Simulation summary

Q: What does DFT (r2SCAN) give for HgO₆SrTi₂ (P4₂/nmc)?
A: The enthalpy of formation is -2.77 eV atom⁻¹.

Q: What does hybrid DFT (HSE06) give for AuNaS (Cmcm)?
A: The enthalpy of formation is -0.72 eV atom⁻¹.

Q: What does r2SCAN+rVV10 give for SnGeF4 (P21)?
A: The enthalpy of formation is -2.32 eV atom⁻¹.

Q: What does hybrid DFT (HSE06) give for CaSnZn (F4̄3m)?
A: The enthalpy of formation is -0.34 eV atom⁻¹.

Task: estimate the r2SCAN+rVV10 result for F₆HN (P3m1).
Answer: enthalpy of formation -0.72 eV atom⁻¹

Q: What does r2SCAN+rVV10 give for TlTaBr5Cl3 (P1)?
A: The enthalpy of formation is -1.04 eV atom⁻¹.

Q: What does DFT (r2SCAN) give for K₂O₂Pb (P1̄)?
A: The enthalpy of formation is -1.41 eV atom⁻¹.

Q: What does r2SCAN+rVV10 give for AsHfScTe₂ (R3m)?
A: The enthalpy of formation is -1.20 eV atom⁻¹.

Q: What does vdW-DF3-opt2 give for Ag₃Cl₃Cs₄ (P321) (no spin)?
A: The enthalpy of formation is -1.26 eV atom⁻¹.

Task: estimate the DFT (r2SCAN) result for Be₂F₈Zr (I4̄).
Answer: enthalpy of formation -3.67 eV atom⁻¹

Q: What does DFT (r2SCAN) give for PbTe₂Zn (P3m1)?
A: The enthalpy of formation is -0.47 eV atom⁻¹.

Q: What does r2SCAN+rVV10 give for tetragonal YC2 (I4/mmm)?
A: The enthalpy of formation is -0.38 eV atom⁻¹.
As measured, it has a formation enthalpy of -26 kcal/mol (298.15 K).

Q: What does DFT (r2SCAN) give for orthorhombic B₂Os?
A: The enthalpy of formation is -0.23 eV atom⁻¹.

Q: What does DFT (r2SCAN) give for gamma′-O₅V₂?
A: The enthalpy of formation is -2.43 eV atom⁻¹.
In experiments on O5V2 (Pmmn), the formation enthalpy is -373 kcal/mol, or -2.31 eV/atom (298 K).

Task: estimate the DFT (r2SCAN) result for BRu₃Sn (Pm3̄m).
Answer: enthalpy of formation -0.05 eV atom⁻¹

Q: What does DFT (r2SCAN) give for BaTiSi3O9 (P-6c2)?
A: The enthalpy of formation is -3.20 eV atom⁻¹.

Task: estimate the r2SCAN+rVV10 result for Ge₂LaOsTc (I4̄m2).
Answer: enthalpy of formation -0.47 eV atom⁻¹

Task: estimate the DFT (r2SCAN) result for BiHf₂P (P6₃/mmc).
Answer: enthalpy of formation -0.91 eV atom⁻¹

Q: What does DFT (PBEsol) give for Mg2PtCd (Fm-3m)?
A: The enthalpy of formation is -0.48 eV atom⁻¹.

Task: estimate the r2SCAN+rVV10 result for HfS₃Sn (R3̄).
Answer: enthalpy of formation -1.21 eV atom⁻¹

Q: What does DFT (r2SCAN) give for Zr5Ag4 (I4/mmm)?
A: The enthalpy of formation is -0.09 eV atom⁻¹.

Task: estimate the DFT (r2SCAN) result for LiMg₂ScSn₂ (Fdd2).
Answer: enthalpy of formation -0.38 eV atom⁻¹

Task: estimate the DFT (r2SCAN) result for LiNi₂Sn₃ (P6̄m2).
Answer: enthalpy of formation -0.22 eV atom⁻¹

Q: What does DFT (r2SCAN) give for RbBrO3 (R3m)?
A: The enthalpy of formation is -0.68 eV atom⁻¹.
As measured, RbBrO3 (R3m) has a formation enthalpy of -367.27 kJ/mol (298 K).